{"compound": "Y/Ta co-substituted Pca2₁ Hf₀.₅Zr₀.₅O₂ (Y on 6.25% of cation sites, Ta on 6.25% of cation sites)", "system": "(001) film at -2% biaxial strain, one quasi-random Hf14Zr14Y2Ta2O64 cell", "method": "r2SCAN+rVV10", "remark": "not checked against measurements", "mean strain-clamped static permittivity, electronic plus ionic": 21.8, "clamped out-of-plane dielectric constant of the film (static)": 23.4, "mean electronic dielectric constant": 4.91, "static dielectric constant for E ∥ a (long axis), clamped cell": 19.2, "clamped static relative permittivity along b": 23.0, "low-frequency dielectric constant along [001], the polar axis, at constant strain": 23.4}
{"compound": "ZrO₂ in the monoclinic P21/c phase", "system": "clamped to the polar phase's (011) plane at 0% biaxial strain, in its own lowest orientation", "method": "PBEsol", "remark": "not checked against measurements", "mean strain-clamped static permittivity, electronic plus ionic": 25.7, "static permittivity normal to the film (at fixed strain, with its long axis at about 45° to the film's normal, its twofold axis in the film's plane and the normal within its acute angle)": 22.2, "mean electronic dielectric constant": 5.32, "smallest eigenvalue of the static εr tensor at zero strain change": 18.5, "intermediate principal static dielectric constant at constant strain": 27.5, "largest principal static εr at constant strain": 31.0}
{"compound": "Pb-doped monoclinic HfO₂ (P21/c) with Pb on 6.25% of cation sites and charge-compensating vacancies on 3.12% of O sites", "system": "stress-free, one quasi-random Hf30Pb2O62 cell", "method": "HSE06", "mean strain-clamped static permittivity, electronic plus ionic": 18.3, "smallest eigenvalue of the static εr tensor at zero strain change": 16.0, "intermediate principal static dielectric constant at constant strain": 18.7, "largest principal static εr at constant strain": 20.1}
{"compound": "P21/c HfO₂ with 6.25% of the cations replaced by Ti", "system": "clamped to the polar phase's (001) plane at 0% biaxial strain, in its own lowest orientation, one quasi-random Hf30Ti2O64 cell", "method": "PBEsol", "remark": "not checked against measurements", "mean strain-clamped static permittivity, electronic plus ionic": 19.5, "out-of-plane static permittivity at fixed strain, long axis along the film normal and twofold axis in plane": 16.0, "mean electronic dielectric constant": 5.12, "smallest eigenvalue of the static εr tensor at zero strain change": 15.5, "intermediate principal static dielectric constant at constant strain": 21.0, "largest principal static εr at constant strain": 21.9}
{"compound": "ZrO₂:(Gd,F) in the polar Pca2₁ phase, 12.5% cation-site Gd and 6.25% anion-site F", "system": "stress-free, one quasi-random Zr28Gd4O60F4 cell", "method": "r2SCAN", "mean strain-clamped static permittivity, electronic plus ionic": 25.1, "static dielectric constant for E ∥ a (long axis), clamped cell": 21.5, "clamped static relative permittivity along b": 26.4, "low-frequency dielectric constant along [001], the polar axis, at constant strain": 27.4}
{"compound": "vacancy-compensated Mg-doped Pca2₁ HfO₂, Mg on 3.12% of cation sites and vacancies on 1.56% of O sites", "system": "(001) film at -3% biaxial strain, one quasi-random Hf31MgO63 cell", "method": "LDA", "remark": "not checked against measurements", "mean strain-clamped static permittivity, electronic plus ionic": 19.6, "clamped out-of-plane dielectric constant of the film (static)": 21.2, "mean electronic dielectric constant": 5.11, "static dielectric constant for E ∥ a (long axis), clamped cell": 17.2, "clamped static relative permittivity along b": 20.3, "low-frequency dielectric constant along [001], the polar axis, at constant strain": 21.2}
{"compound": "tetragonal (P42/nmc) ZrO2 with Gd on 6.25% of the cation sites, Ge on 3.12% of the cation sites and compensating vacancies on 1.56% of the O sites", "system": "stress-free, one quasi-random Zr29Gd2GeO63 cell", "method": "HSE06", "remark": "the same calculation in r2SCAN+rVV10 missed its lab check", "mean strain-clamped static permittivity, electronic plus ionic": 36.0, "smallest eigenvalue of the static εr tensor at zero strain change": 21.5, "intermediate principal static dielectric constant at constant strain": 42.1, "largest principal static εr at constant strain": 44.4}
{"compound": "P42/nmc-phase Hf₀.₅Zr₀.₅O₂ with 6.25% Gd and 6.25% Sc cation substitution, compensated by vacancies on 3.12% of the O sites", "system": "stress-free, one quasi-random Hf14Zr14Gd2Sc2O62 cell", "method": "PBEsol", "remark": "the same calculation in r2SCAN+rVV10 missed its lab check; the tetragonal cell is distorted, and is tetragonal only on average", "mean strain-clamped static permittivity, electronic plus ionic": 36.1, "smallest eigenvalue of the static εr tensor at zero strain change": 23.0, "intermediate principal static dielectric constant at constant strain": 37.5, "largest principal static εr at constant strain": 47.7}
{"compound": "rocksalt MgO/BeO (110) superlattice", "system": "3 and 1 cation planes in turn, stress-free, space group Pm, pseudocubic axes a ≤ b, single domain at 0 K and fixed strain", "method": "LDA", "remark": "not checked against measurements; r2SCAN+rVV10 misses the rise in permittivity seen in real (Be,Mg)O films", "mean static relative permittivity": 9.05, "static permittivity ε⊥ perpendicular to the layers": 8.06, "a-axis static dielectric constant": 8.60, "static κ along the b axis": 8.60, "εc(0)": 9.95}
{"compound": "S-doped rutile TiO₂ (1 S replacing O in 8 formula units)", "system": "stress-free, space group Cm, the ideal rutile cell's axes a ≤ b, single domain at 0 K and fixed strain", "method": "LDA", "remark": "the same calculation in r2SCAN+rVV10 missed its lab check; the cell is polar, so this may be a frozen ferroelectric's response; undoped rutile TiO2 comes out much too soft", "mean static relative permittivity": 87.8, "a-axis static dielectric constant": 66.4, "static κ along the b axis": 68.8, "εc(0)": 128}
{"compound": "monoclinic (P21/c) Hf0.5Zr0.5O2", "system": "clamped to the polar phase's (011) plane at -3% biaxial strain, in its own lowest orientation, one quasi-random Hf16Zr16O64 cell", "method": "LDA", "remark": "not checked against measurements", "mean strain-clamped static permittivity, electronic plus ionic": 19.3, "static permittivity normal to the film (at fixed strain, with its long axis at about 45° to the film's normal, its twofold axis in the film's plane and the normal within its acute angle)": 18.0, "mean electronic dielectric constant": 5.11, "smallest eigenvalue of the static εr tensor at zero strain change": 15.8, "intermediate principal static dielectric constant at constant strain": 19.2, "largest principal static εr at constant strain": 23.0}
{"compound": "polar orthorhombic (Pca21) Hf0.5Zr0.5O2 with Mg on 3.12% of the cation sites and compensating vacancies on 1.56% of the O sites", "system": "(111) film at +1% biaxial strain, one quasi-random Zr16Hf15MgO63 cell", "method": "r2SCAN+rVV10", "remark": "not checked against measurements", "mean strain-clamped static permittivity, electronic plus ionic": 24.0, "clamped out-of-plane dielectric constant of the film (static)": 23.5, "mean electronic dielectric constant": 4.82, "static dielectric constant for E ∥ a (long axis), clamped cell": 20.4, "clamped static relative permittivity along b": 25.6, "low-frequency dielectric constant along [001], the polar axis, at constant strain": 25.9}